First-principles data

Formula	Symmetry	System	Theory	Remark	E$_{vac}$ − E$_{F}$ [eV]	measured
ZrPtSi2	Pmn21	(100) surface, 8.1 Å film	DFT-LDA	-	4.35	-
CoFe$_{2}$Ni	Pmmm	(110) facet, 8.1 Å thick	GGA-PBEsol	-	5.04	-
L12 Co$_{3}$Ta	Pm-3m	(111) facet, 6.2 Å thick	DFT-LDA	-	5.24	-
Pb5S2Se3	I4/mmm	(100) surface, 6.4 Å film	GGA-PBEsol	-	4.38	-
InN$_{2}$Sc	R-3m	(11-20) facet, 4.9 Å thick	GGA-PBEsol	-	4.04	-
NbP	I4$_{1}$md	(100) facet, 10.0 Å thick	r²SCAN	-	4.71	-
MoRu	P-6m2	(11-20) surface, 6.8 Å film	optB88-vdW	-	4.17	-
Pt2GeSi	-	(100) film, about 7 Å thick (on the ordered crystal's own axes), with Pd for the outermost Ge	RPBE	-	4.65	-
B1 CTa	-	(110) facet, 9.4 Å thick	RPBE	-	3.79	CTa (Fm-3m): work function 3.7 eV (in vacuum, approximate)
Al$_{2}$N$_{3}$Y	P2$_{1}$/m	(100) facet, 5.6 Å thick	GGA-PBE	-	2.97	-
CrN	P-6m2	(11-20) facet, 7.9 Å thick	GGA-PBEsol	doubtful	4.60	-
S$_{3}$SeSnTa	Pm	2D sheet, 2 monolayers	LDA+SOC	-	5.65	-